{"formula": "Mo7Si3", "sg": "Pmc21", "xc": "r2SCAN", "energy of formation [eV/atom]": -0.3}
{"formula": "B3Nb2Rh2", "sg": "P-3", "xc": "r2SCAN", "volume [Å³/atom]": 11}
{"formula": "Li4SnTe4", "sg": "Cmcm", "xc": "HSEsol", "calculated band gap [eV]": 1.5}
{"formula": "HfO5SnZr", "sg": "Cmc21", "xc": "r2SCAN+rVV10", "energy of formation [eV/atom]": -3.0}
{"formula": "Ti3CTe", "sg": "P4/nmm", "xc": "r2SCAN+rVV10", "volume [Å³/atom]": 15}
{"formula": "B4FeLa2Rh4", "sg": "Fmmm", "xc": "PBEsol", "shear modulus [GPa]": 101, "Young's modulus [GPa]": 258}
{"formula": "AlLaO5Tc", "sg": "C2/c", "xc": "r2SCAN", "largest atomic moment [μB]": 1.54, "magnetisation [T]": 0.00, "lead of parallel spins over the best other order [meV per magnetic atom]": -114}
{"formula": "CuI6MoV", "sg": "Fdd2", "xc": "r2SCAN+U+rVV10", "volume [Å³/atom]": 35}